According to DFT (PBEsol), ordered MoSi1.5Ge0.5 (Amm2, No. 38) has a density of states within about 0.2 eV of the Fermi level of 0.099 states/eV per atom.
According to HSE06 hybrid DFT, a (11-20) slab of Au3Cu (R-3m, No. 166) (8.5 Å thick layer) has a density of states within about 0.2 eV of the Fermi level of 0.245 states/eV per atom.
At the r2SCAN meta-GGA level, a Cr-on-Nb substitution in 2H-niobium diselenide (site fraction 1/8) (remark: doubtful: the cells may be in different spin or electronic states, so their differences needn't come from the stated change) shows a density of states within about 0.4 eV of the Fermi level of 0.331 states/eV per atom, a spin polarisation near the Fermi level of -41.11 % and a net spin moment of the cell of 6.238 μB.
At the HSE03 level, a (110) slab of CoPtZn2 (Fm-3m, No. 225) (8.3 Å thick layer) shows a net moment of 0.43 μB/atom.
At the GFN1-xTB (tight binding) level, a neutral As vacancy (3-fold site) in AlB3P2As2 (P3m1, No. 156) (32-atom host supercell) shows a density of states within about 0.4 eV of the Fermi level of 0.054 states/eV per atom.
According to r2SCAN+SOC, the (110) surface of Heusler ScPd2In (Fm-3m) (4.6 Å film) (remark: doubtful: it includes the strain energy of another functional's geometry) has a surface energy of 1.20 J/m2.
At the r2SCAN meta-GGA level, a Zr-on-Ti substitution in TiW7 (P-4m2, No. 115) (site fraction 1/4) shows a density of states within about 0.4 eV of the Fermi level of 0.617 states/eV per atom.
According to BEEF-vdW, a neutral Ba vacancy (next to 3 Rh) in Ba8Rh3Ag (R-3m, No. 166) (24-atom host supercell, chemical potentials taken from the elemental phases) (remark: doubtful: it includes the strain energy of another functional's geometry) has a defect formation energy of 2.62 eV.